DFT results

trigonal ScAl4BN6 [P3m1], under 4.5 GPa pressure; PBEsol; cell volume per atom: 10.1 Å³/atom